Calculated properties

orthorhombic MgAl2Se4 [Ima2, no. 46], Ima2 site ordering by GGA-PBEsol => total-energy difference E − E(ordered P-42m) 27.42 meV per atom